DFT results

* TaWO5(OH) (space group P1, no. 1): r2SCAN+rVV10 average volume per atom 11.5 Å3/atom
* Mg3InSb3 (space group P63mc, no. 186): DFT (r2SCAN) E_form -0.34 eV per atom
* strontium aluminate (space group P21, no. 4): DFT (r2SCAN) highest piezoelectric coupling k² for thickness-longitudinal vibration 7.3 %, maximum longitudinal piezoelectric strain coefficient 8.6 pC/N, maximum longitudinal piezoelectric stress coefficient 0.94 C/m², highest e31,f of a substrate-clamped film 0.53 C/m², highest longitudinal piezoelectric g constant 99.5 mV m/N, (e31,f²/ε)_max 3.4 GPa
* InGaSe2 (space group R3m, no. 160), gap: HSE06, wavelength: 821, thickness: 500: r2SCAN with independent particles and HSE06's gap high-frequency dielectric constant ε_∞ in the independent-particle approximation 7.05